rev-vdW-DF2 predicts that atomic H adsorbed on Ni/Si-terminated NiSi(111) precovered with 13.0 Si per nm² (1.54 nm² cell) (remark: the search may have missed a lower arrangement of the layer) has a shortest H-Si distance (adsorbate H, surface Si) of 1.50 Å. r2SCAN gives Mg diffusing by the vacancy mechanism in CoSi₂ (cobalt disilicide) [Fm3̄m, no. 225] (substitutional on the Si site, paired with V_Si) a Q_Bader(Mg), lowest-energy state of 1.58 e, a magnetic moment of Mg in the lowest-energy state of 0.0 Bohr magnetons, a relaxation volume Ω_rel of the lowest-energy state of -2.0 Å3, a nearest magnesium-cobalt separation in the lowest-energy state of 2.45 Å and a nearest magnesium-silicon separation in the lowest-energy state of 2.61 Å. harmonic transition-state theory on rev-vdW-DF2 gives the reaction CoCp(CO)* → Co(Cp)* + CO* on Al/Co-terminated CoAl(110) (remark: this method missed its lab check on barriers) a log10 of the rate constant of the forward reaction in s⁻¹ at 200 °C of 11.0, a log10 of the rate constant of the forward reaction in s⁻¹ at 300 °C of 11.5, a log10 of the rate constant of the forward reaction in s⁻¹ at 400 °C of 11.8 and a lg(k_rev/s⁻¹) at 300 °C, site-normalised, unit coverages of 7.4. RPBE on PBEsol geometries predicts that substitutional Ta on the Cu site at the 1/2⟨110⟩ 60° dislocation in Cu (copper) [Fm3̄m, no. 225] (b = 1/2⟨110⟩, line direction ⟨110⟩, slip plane (111), defect spacing of 7.6 Å along the line) (remark: the same calculation in r2SCAN missed its lab check) has a defect–dislocation binding energy, positive for attraction of 0.19 eV. RPBE//r2SCAN+rVV10 gives the reaction Mg* + Cl* + H2(g) → MgH* + HCl(g) at a top Mg atom (originally bonded to 5 Cl) on MgCl2(10-14) (1.56 nm² cell) (remark: not checked against measurements) a reaction energy of the ligand uptake step of 1.82 eV. scalar-relativistic r2SCAN gives the isolated neutral Co–Bi diatomic system (most stable electronic state found within the spin-unrestricted approach) a number of spin-up minus spin-down electrons with the atoms 1.4 Å apart of 2, a number of spin-up minus spin-down electrons with the atoms 1.5 Å apart of 4, a number of spin-up minus spin-down electrons with the atoms 1.6 Å apart of 0.00 and a number of spin-up minus spin-down electrons with the atoms 2.2 Å apart of 4. PBEsol predicts that Ga-doped wurtzite Al₀.₆₇Sc₀.₃₃N with Ga on 33.3% of cation sites (0 GPa, one Sc₁₆Al₁₆Ga₁₆N₄₈ quasirandom supercell, spatially uniform +P to −P switching through P6_3/mmc) (remark: not checked against measurements) has a switching barrier Eb of 121.6 meV per formula unit and an energy of the switched state relative to the initial state, with the dopant sites unchanged of 0.5 meV per formula unit. ωB97M-V//ωB97X-D3(BJ) gives gaseous PtCl(CO)⁺ (singlet, cation of: carbonylchloroplatinum) a singlet–triplet electronic energy gap (ET − ES) of 0.38 eV. r2SCAN+rVV10//rev-vdW-DF2 gives MoOBr₂(ads) on β-Mo₂N(001) (Mo/N-term.) (remark: the same calculation in rev-vdW-DF2 missed its lab check on binding energies; some starts fell apart, so it may be short-lived) an adsorption free energy in the harmonic approximation at 200 °C and 10 Pa of -3.53 eV, an adsorption free energy in the harmonic approximation at 300 °C and 10 Pa of -3.23 eV and an adsorption free energy in the harmonic approximation at 400 °C and 10 Pa of -2.93 eV. HISS gives H_i defect in amorphous In-Ga-Zn oxide, cation ratio In:Ga:Zn = 5:1:6 (averaged over sites) (remark: a learned potential made the glass; not checked against measurements; leaves out levels buried in the valence band, so may be too shallow; some of its traps are shallow in r2SCAN, and may ionise in a larger cell) a filled Kohn-Sham defect level relative to the conduction band minimum (charge -1, as a hydroxyl beside two trapped electrons) of -1.17 eV. HSE06 on r2SCAN geometries gives an O atom (bonded to 1 In and 3 Zn; 2.68 Å from the defect) at interstitial H (charge -1; as H on metal; nearest metals Zn at 1.6 Å, Zn at 1.7 Å, Zn at 2.6 Å, Zn at 2.6 Å and Zn at 2.8 Å) in amorphous In-Zn mixed oxide with a molar In-to-Zn ratio of 1:3 (remark: such values missed their lab check; a learned potential made the glass; usually not the lowest form at this charge; includes a lasting rearrangement of the glass) a C_Q(¹⁷O) of 2.71 MHz. optB88-vdW//r2SCAN+rVV10 gives the reaction Mo(PhEt)2 → Mo(PhEt)* + PhEt* (Mo(PhEt)2 = bis(ethylbenzene)molybdenum) at a full inhibitor layer of aniline (bound by aniline → C6H6N* + ½ H2; 2.6 per nm²) on bare Mo(110) (1.54 nm² cell) (remark: not checked against measurements; from a constrained structure, not a true saddle; its electronic state is in doubt; the inhibitors move aside, over an unknown barrier) an activation energy Ea referenced to the adsorbed state of 6.21 eV. CCSD(T)//PBE0-D3(BJ) gives the gas-phase reaction GeF3(OH) → GeF3 + OH (remark: not checked against measurements) a BDE_298 of 444.9 kJ mol⁻¹. harmonic transition-state theory on optB88-vdW//rev-vdW-DF2 predicts that the reaction SiHF* → SiH* + F* on Ru/Si-terminated CsCl-type RuSi(110) (remark: the same calculation in rev-vdW-DF2 missed its lab check on barriers; the saddle has no imaginary mode on a rigid slab) has a log10 of the rate constant of the forward reaction in s⁻¹ at 200 °C of 5.5, a log10 of the rate constant of the forward reaction in s⁻¹ at 300 °C of 6.7, a log10 of the rate constant of the forward reaction in s⁻¹ at 400 °C of 7.6 and a lg(k_rev/s⁻¹) at 300 °C, site-normalised, unit coverages of 12.5. B3LYP-D4/C-PCM gives the third transition state in the aqueous cleavage of the B-O bond of B(OH)F-OSi(OH)3 (a cluster model of borosilicate glass) by acid hydrolysis with H3O⁺ (3 further explicit waters, etchant at 1 mol/L, associative path; at this point: B-O breaks) a B–O distance to the leaving group of 1.906 Å and a modulus of the imaginary frequency ωi of 177 cm^-1. r2SCAN+rVV10//rev-vdW-DF2 predicts that AlH(CH₃)₂F* + TiF₃* → Al(CH₃)₂F* + TiHF₃* on Al₃Ti(110) (Al termination) (remark: the same calculation in rev-vdW-DF2 missed its lab check; may include the slab's own magnetism) has a ΔE‡ from the separately adsorbed reactants of 0.41 eV. r2SCAN with HSE06 band edges gives Be on C's site in 4H-SiC [P63mc] (on the 2a site with 4 Si neighbours at a mean 1.89 Å, with the pure elements as reservoirs) (remark: not checked against measurements) a defect formation enthalpy with the Fermi energy at midgap of 5.83 eV and an equilibrium charge state for a mid-gap Fermi level of 0.00 e. harmonic transition-state theory on r2SCAN+rVV10//rev-vdW-DF2 gives the fragmentation of the cyclic adsorbate CH(SiH₃)CHCHCHCH into Cp and SiH₃ adspecies on the silicon-terminated (112) facet of tetragonal MoSi₂ (remark: the same calculation in rev-vdW-DF2 missed its lab check on barriers; a much lower path may exist) a log10 of the rate constant of the forward reaction in s⁻¹ at 200 °C of -2.7, a log10 of the rate constant of the forward reaction in s⁻¹ at 300 °C of 0.2, a log10 of the rate constant of the forward reaction in s⁻¹ at 400 °C of 2.2 and a log₁₀ of the surface reaction probability per collision from the gas phase at 300 °C of -3.0. rev-vdW-DF2 gives NO on Ir(111) with 1.9 preadsorbed MeCp ligands per nm² (slab area 1.61 × 10⁻¹⁴ cm² per cell) (remark: this method missed its lab check on clean surfaces; the clean surface's cell may differ in width) a change in adsorption energy relative to the clean surface (positive = weaker binding) of -0.08 eV. HSE06 ΔSCF on r2SCAN geometries predicts that interstitial H next to interstitial O in HfZrO4 [Pc] (polar orthorhombic phase, Hf and Zr in alternate (001) planes, charge +1, on the O site with 2 Zr at 2.04 to 2.16 Å and 1 Hf at 2.13 Å, atom: O with 1 H at 0.97 Å, 2 Hf at 2.16 to 2.23 Å, 1 Zr at 2.39 Å and 1 O at 2.43 Å, 1.0 Å from the defect) (remark: such values missed their lab check) has an O 1s XPS chemical shift vs. the equivalent site in the defect-free crystal of 2.57 eV and a ΔEB(O 1s) relative to the perfect-crystal O site average of 2.33 eV. scalar-relativistic PBE0 predicts that the isolated neutral Kr–W diatomic system (lowest state found, impact parameter b = 0, vs. Ecm) (remark: not checked against measurements) has a minimum approach distance at an energy of 300 eV of 0.932 Å, a minimum approach distance at an energy of 1000 eV of 0.686 Å and a minimum approach distance at an energy of 3000 eV of 0.507 Å. HSE06-D3//r2SCAN+rVV10 gives N adsorption on bare α-MoO₃(010) (coverage of 0.77 nm⁻²) (remark: not checked against measurements; at best metastable, as a reacted form is lower in r2SCAN+rVV10; a bond of the surface opens) an adsorption energy (negative if bound) of -2.16 eV and an adsorption energy E_ads, with ½ E(N₂) as the adsorbate reference of 2.74 eV. LDA + Kubo-Greenwood on PBEsol geometries predicts that randomly placed interstitial N atoms in NiSi2 [Fm-3m] (5.8 per 100 lattice sites, atoms at rest, averaged over directions) (remark: not checked against measurements; not fully relaxed) has a residual electrical resistivity of 107 μΩ-cm and a concentration-normalised residual resistivity of the defects of 18 μΩ cm per % of sites. scalar-relativistic Hartree-Fock predicts that the isolated neutral Sc–Sc diatomic system (lowest state found, impact parameter b = 0, vs. Ecm) (remark: not checked against measurements) has a minimum approach distance at an energy of 3 eV of 2.075 Å, a minimum approach distance at an energy of 10 eV of 1.602 Å, a minimum approach distance at an energy of 30 eV of 1.281 Å, a minimum approach distance at an energy of 100 eV of 0.960 Å, a minimum approach distance at an energy of 300 eV of 0.715 Å and a minimum approach distance at an energy of 1000 eV of 0.4842 Å.